DFT results

With SevenNet-l3i5 (machine-learned potential), we obtain for MgLaNi$_{2}$Ga$_{2}$ in P$\bar{3}$m1 (remark: without LO-TO splitting) a highest phonon wavenumber at q = 0 (without LO–TO splitting) of 291 cm⁻¹.
Calculations on WFe$_{3}$Ni$_{4}$ in I4/mmm with MACE-MPA-0 (machine-learned potential) (remark: without LO-TO splitting) yield a highest phonon wavenumber at q = 0 (without LO–TO splitting) of 262 cm⁻¹.
Calculations on CBrAs in R3m with MACE-MPA-0+D3(BJ) (machine-learned potential) (remark: without LO-TO splitting) yield a highest phonon wavenumber at q = 0 (without LO–TO splitting) of 1159 cm⁻¹.
Calculations on Hg$_{3}$Zn$_{2}$S$_{5}$ in I$\bar{4}$m2 with MACE-MPA-0 (machine-learned potential) (remark: without LO-TO splitting) yield a highest phonon wavenumber at q = 0 (without LO–TO splitting) of 276 cm⁻¹.
With PBEsol, we obtain for MgHg$_{2}$ZnS$_{4}$ in R3m (remark: without LO-TO splitting) a highest phonon wavenumber at q = 0 (without LO–TO splitting) of 364 cm⁻¹.
With PET-OMat-S (machine-learned potential), we obtain for Sr2YScCu4Zn4 in C2/m (remark: without LO-TO splitting) a highest phonon wavenumber at q = 0 (without LO–TO splitting) of 201 cm⁻¹.
Calculations on FeCuNi$_{5}$ in Imm2 with SevenNet-0 (machine-learned potential) (remark: without LO-TO splitting) yield a highest phonon wavenumber at q = 0 (without LO–TO splitting) of 270 cm⁻¹.
Calculations on Ni$_{5}$PdGe$_{3}$ in Amm2 with MACE-MPA-0 (machine-learned potential) (remark: doubtful: it relaxed to a cell whose proportions differ from the given one's by over 8%; without LO-TO splitting) yield a highest phonon wavenumber at q = 0 (without LO–TO splitting) of 285 cm⁻¹.